MgSnCoF₆(112̄0) in P312, 5.3 Å slab; HSE06; electron affinity: 2.46 eV
SrPb2F6 in Immm, (001) surface, 6.2 Å film; HLE16; electron affinity: 2.09 eV
Hf₃TiS₅Se₃, 2D form; r²SCAN (remark: doubtful); electron affinity: 5.40 eV
Pb₂O₃(001) in Pnma, 5.9 Å slab; r²SCAN; electron affinity: 3.88 eV
SrSeO3 in P21/m, (100) surface, 16.9 Å film; r2SCAN+D3(BJ); electron affinity: 1.05 eV
Pb₂CdSnSe₄(112̄0) in R3m, 10.5 Å slab; PBEsol; electron affinity: 4.16 eV
MgHg₂SSe₂(010) in Cmc2₁, 7.3 Å slab; HSE06; electron affinity: 4.21 eV
cubic BAs(110), 22.0 Å slab; r²SCAN; electron affinity: 4.73 eV
InSnBr3 in R3c, (11-20) surface, 11.9 Å film; r²SCAN (remark: doubtful: the cells may differ in a second way, such as a distortion that only some of them made, so their differences needn't come from the stated change); electron affinity: 3.47 eV
BaGaGeH(112̄0) in P3m1, 8.6 Å slab; r2SCAN+D3(BJ); electron affinity: 3.00 eV
CaBe₂P₂(101̄1) in P3̄m1, 8.7 Å slab; HSE06; electron affinity: 2.42 eV
La₂ScInO₆(010) in P2₁/c, 5.7 Å slab; LDA; electron affinity: 2.37 eV
Sb₂SSeI₂ in Pm, 2D form, layer count 3; r2SCAN+D3(BJ) (remark: doubtful); electron affinity: 4.28 eV
Fr₂ThI₆(101̄0) in P3̄m1, 21.8 Å slab; HISS; electron affinity: 2.13 eV
SnZnSSe, sheet; AM05 (remark: doubtful); electron affinity: 3.79 eV
CsUAuTe₃(110) in Cmcm, 4.2 Å slab; r²SCAN; electron affinity: 3.43 eV
Ca₂Ge₃O₈(110) in C2/m, 15.4 Å slab; HSE06; electron affinity: 3.00 eV
CsBC2F8 in P21/m, (010) surface, 11.3 Å film; N12; electron affinity: 1.33 eV
Mo₅Se₈Te₂, neutral selenium vacancy (site 7 of 8) in a sheet, 30-atom simulation cell; LDA (remark: doubtful); electron affinity: 4.52 eV
zinc blende ZnPo(110), 6.7 Å slab; r2SCAN+D3(BJ)-ATM+SOC; electron affinity: 3.52 eV
Cs2Li3I5 in C2/m, (010) surface, 9.3 Å film; r2SCAN+D3(BJ)-ATM; electron affinity: 1.48 eV
chalcopyrite GaAlAs₂(110) in I4̄2d, 6.0 Å slab; HISS+SOC; electron affinity: 4.76 eV
Pb₅S₄Se(001) in I4/m, 11.9 Å slab; PBEsol; electron affinity: 3.32 eV
Mg2Cd3STe4 in Imm2, (100) surface, 9.0 Å film; HSE06; electron affinity: 3.43 eV